DFT results

- Au₄In₇Bi (Amm2), (100) plane strained biaxially by +1.6%: RPBE density of states within about 0.4 eV of the Fermi energy 0.375 states/eV per atom, mean biaxial stress (tension positive) 0.951 GPa